Simulation summary

HISS predicts that an O vacancy with 2 neighboring O replaced by 2 N, near the a-HfO₂/a-InGa₃Zn₂O₈ interface (0.2 Å into the amorphous HfO2 from interface 1) (remark: one site in one model; the glass itself may hold the carrier; includes a wider rearrangement of the stack; the same calculation in HSE06 missed its lab check) has a +2/0 trap level above the valence band edge of amorphous InGa₃Zn₂O₈ of 3.12 eV.
DFT (r2SCAN) predicts that Sn on Ga's site with added H near the interface of amorphous Al2O3 on amorphous InGa3Zn2O8 (6.3 Å into the amorphous InGa3Zn2O8 from interface 1) (remark: one site in one model; one charge is only metastable; includes a wider rearrangement of the stack; its depth differs with its charge; the same calculation in HSE06 missed its lab check) has a +2/+1 trap level above the valence band edge of amorphous InGa₃Zn₂O₈ of 3.64 eV.